Computed values

Compound & Symmetry & System & Method & Remark & Result \\
\hline
C8H18N2O4 & C2/m & - & r2SCAN+D3(BJ) & doubtful & electron effective mass m* 2.14 mₑ \\
Mn3Sn & P63/mmc & - & r2SCAN+rVV10 & doubtful & mean atomic volume 16.2 Å³/atom \\
Zr4PdSi4 & C2/m & - & PET-OMat-S (machine-learned potential) & without LO-TO splitting & highest optical phonon frequency at Γ 406 cm^-1 \\
ThSi2-type YSi2 & - & +2.4% (001) biaxial strain & r2SCAN-L & - & electronic DOS in a window of about ±0.2 eV centered on the Fermi energy 0.466 states/eV per atom; strain energy 4.025 meV/atom; ⟨σ_∥⟩ (tension positive) 0.579 GPa \\